Computed values

formula; space group; method; result
Cd₆SSe₂Te₃; P3m1; PBEsol; "G_VRH 13.84 GPa; E_VRH 37.76 GPa; stiffness matrix element C11 65.21 GPa; stiffness matrix element C12 38.86 GPa; stiffness matrix element C13 33.33 GPa; stiffness matrix element C33 75.68 GPa"
Y2PdGa; P4/mmm; MACE-MPA-0 (machine-learned potential); "G_VRH 36.21 GPa; E_VRH 94.04 GPa; stiffness matrix element C11 118.6 GPa; stiffness matrix element C12 53.18 GPa; stiffness matrix element C13 60.07 GPa; stiffness matrix element C33 116.2 GPa"
La₂PtZnSi₂; P-6m2; PET-OMAD-S (machine-learned potential); "G_VRH 40.63 GPa; E_VRH 104.8 GPa; stiffness matrix element C11 159.2 GPa; stiffness matrix element C12 48.34 GPa; stiffness matrix element C13 63.29 GPa; stiffness matrix element C33 94.33 GPa"
SnPtS4; P2/m; r2SCAN; "G_VRH 33.68 GPa; E_VRH 90.19 GPa; Poisson's ratio (Voigt–Reuss–Hill average) 0.339; polycrystalline longitudinal sound velocity 4.784 km s⁻¹; polycrystalline shear wave velocity 2.361 km s⁻¹; elastic Debye temperature θD 289.5 K"